Calculated properties

According to RPBE-D3//r²SCAN+rVV10, AlCl3 adsorbed on graphite(0001) (not dissociated, surface concentration 0.77E14 cm-2) (remark: not checked against measurements) has an adsorption energy (against half a free Al2Cl6 molecule) of 0.05 eV.
At the HSE06-D3(BJ)//r²SCAN+rVV10 level, the reaction Hf(NMe2)4 → Hf(NMe2)3* + NMe2* (Hf(NMe2)4 = tetrakis(dimethylamido)hafnium) on amorphous HfO2 with no terminating surface groups (cell footprint 1.19 nm²) (remark: r2SCAN+rVV10 missed its lab check on barriers; one patch of a glass that a learned potential made; other bonds change too) shows a transition-state energy (relative to the separated reactants) of -3.65 eV.
According to DFT (PBEsol), FeB-type TiSi [Pnma] (r2SCAN structure, axes b < c < a) has a ballistic conductance per area (across the (001) plane) of 0.243 ×10¹⁵ S/m², a ballistic conductance per area (across the (100) plane) of 0.246 ×10¹⁵ S/m², a ballistic conductance per area (across the (010) plane) of 0.258 ×10¹⁵ S/m², a ballistic conductance per area (across the (110) plane) of 0.253 ×10¹⁵ S/m², a ballistic conductance per area (across the (101) plane) of 0.251 ×10¹⁵ S/m² and a ballistic conductance per area (across the (011) plane) of 0.257 ×10¹⁵ S/m².
According to PBE0-D3(BJ), gaseous Si(CH2SiMe3)Cl3 has a Si-C distance (centre to ligand) of 1.830 Å, a Si-Cl distance (centre to ligand) of 2.044 Å, an intrinsic atomic orbital charge on the central Si of 1.16 e and a Bader charge on the central Si of 2.91 e.
At the r²SCAN+rVV10 level, wurtzite GaN co-doped with Mg (8.33% of cation sites) and Zr (8.33% of cation sites) ((0001) epitaxial film, +2% biaxial strain, alloy modeled by one Ga40Mg4Zr4N48 SQS) shows an effective coordination number of Ga of 4.0, a mean bond length of Ga of 1.968 Å, an effective coordination number of Mg of 4.0, a mean bond length of Mg of 2.086 Å, an effective coordination number of Zr of 4.0 and a mean bond length of Zr of 2.077 Å.
According to RPBE on rescaled rev-vdW-DF2 geometries, migration of the H atom deeper into W at its (110) surface (H coverage 1.8 atoms/nm², from the most stable surface site to the most stable subsurface site up to 2.15 Å deep) has an overall barrier (without zero-point energy) of 1.76 eV.
According to PBEsol at r²SCAN's lattice, interstitial B in α-quartz SiO2 [P3221] (charge -1, C1 symmetry, local vibrational mode: the 2nd highest of 2, an asymmetric Si-B-Si stretch, in a phonon gap) (remark: its lab check passed, but had no case like this) has a harmonic wavenumber of 910 cm-1.
According to r²SCAN ΔSCF, a Ga atom (neighbours O at 1.78, 1.84, 1.92 and 1.93 Å; nearest metal Ga at 2.73 Å; 2.01 Å from the defect) at an O vacancy (charge +2; the missing O was bonded to 1 Ga and 2 Zn; nearest metals Ga at 2.0 Å, Ga at 3.0 Å, Zn at 3.0 Å, Zn at 3.0 Å and Ga at 3.1 Å) in amorphous InGaZnO4 generated with a cooling rate of 270 K/ps (remark: not checked against measurements; a learned potential made the glass; includes a lasting rearrangement of the glass; without the cell's charged background, about 0.2 eV higher per unit of positive charge) has a core-level Ga 2p binding-energy shift (relative to its element's mean in the defect-free film) of 0.80 eV.
At the LC-ωPBE-D3(BJ)/SMD//B3LYP-D4 level, the aqueous reaction in which F⁻ breaks the Ge-Ge bond of the Ge model cluster GeH(GeH3)F-GeH3 (1 M etchant, 3 more waters treated explicitly, associative channel) (remark: this method missed its lab check) shows a Gibbs energy of the reactant complex relative to the separated reactants (25 °C) of 40.6 kJ/mol, a Gibbs energy of the first intermediate relative to the separated reactants (adduct, 25 °C) of 28.0 kJ/mol, a Gibbs energy of the third transition state relative to the separated reactants (H transfer, 25 °C) of 142.4 kJ/mol and a Gibbs energy of the product complex relative to the separated reactants (25 °C) of 21.8 kJ/mol.
At the HSE06 on r²SCAN geometries level, an O atom (bonded to 3 In at 2.03 to 2.08 Å) in a-In-Zn-O (cation ratio In:Zn = 5:1) (defect-free, melt-quenched sample 1) (remark: such values missed their lab check; a learned potential made the glass) shows a quadrupole coupling C_Q of ¹⁷O of 5.21 MHz.
At the r²SCAN+rVV10//rev-vdW-DF2 level, dissociation of adsorbed N2 into 2 adsorbed N atoms on Ru(0001) at an O precoverage of 11.8 nm⁻² (1.02 nm² of surface per periodic cell) (remark: not checked against measurements) shows a reaction energy (each species adsorbed separately) of 0.99 eV.
At the scalar-relativistic LDA level, a free pair of neutral krypton and cesium atoms (state: lowest found, energy reference: free atoms) (remark: not checked against measurements) shows an interaction energy (2.2 Å apart) of 5.305 eV, an interaction energy (2.4 Å apart) of 2.697 eV, an interaction energy (2.6 Å apart) of 1.310 eV, an interaction energy (2.8 Å apart) of 0.594 eV, an interaction energy (3 Å apart) of 0.239 eV and an interaction energy (3.25 Å apart) of 0.045 eV.